compound & space group & case & functional & remark & result \\
\hline
YRuPd & Imma & - & r²SCAN & - & volume 18.2 Å³ per atom \\
SrTiF6 & R-3m & - & GGA-PBEsol & - & elastic constant C33 120.0 GPa; elastic constant C44 18.39 GPa; Poisson's ratio (Hill average) 0.386; longitudinal speed of sound in a polycrystal 4.558 km/s; transverse speed of sound in a polycrystal 1.966 km/s; elastic Debye temperature 282.3 K \\
Lu3Co2Zn & P4/mmm & on the lattice of Y3Co2Zn & GGA-PBEsol & - & transverse speed of sound in a polycrystal 2.036 km/s; elastic Debye temperature 250.9 K \\
NiAs-type ScTe & - & - & DFT-LDA & doubtful & mean Fermi velocity 3.115 10⁵ m/s \\
In6TeSe2S3 & P3m1 & - & PET-OMat-S+D3(BJ) (machine-learned potential) & - & volume 28.7 Å³ per atom \\
LaZn4Ga2 & Cmmm & at 10 GPa & r²SCAN & - & longest distance from La to its first shell of neighbours 3.340 Å; change in volume -9.387 % \\
Sc2Ni9Ga & P4/mmm & +1.2% biaxial strain in the (001) plane & HSE & doubtful: the cell isn't fully relaxed & volume 12.4 Å³ per atom \\
Y3Ni2Ag3 & P-62m & - & OFR2 & - & density of states within about 0.2 eV of the Fermi level 0.712 states/eV per atom \\
Co5Pd4Ni & P3m1 & +1% uniaxial strain along [1-100] & PET-OMat-S (machine-learned potential) & - & volume 12.9 Å³ per atom \\
VHf2SeS5 & Cm & at 3 GPa & HSE & - & largest spin moment on one atom 1.090 μB \\
MgTi3Fe8 & R3m & - & MACE-MPA-0 (machine-learned potential) & - & bulk modulus 153 GPa \\
Mg3Y3AuSi2 & P-62m & - & DFT-LDA & - & formation energy -0.76 eV per atom \\
Cu2Bi2ZrO4Se2 & I4/mmm & - & r2SCAN+rVV10 & doubtful: it includes the strain energy of another functional's geometry & formation energy -1.57 eV per atom \\
trirutile Ta2VO6 & - & +2% biaxial strain in the (100) plane, other dimensions held & PBEsol+DMFT & not the ground state & largest lasting moment of a d shell in the paramagnet 2.922 μB; largest instantaneous moment of a d shell 3.011 μB \\
TiNiPt2AlGa & Pmm2 & Pmm2 order with 0% unlike pairs & r2SCAN+rVV10 & - & density of states within about 0.4 eV of the Fermi level 0.635 states/eV per atom \\
NiCu & P3m1 & - & GGA-PBEsol & - & net magnetic moment 0.20 μB per atom \\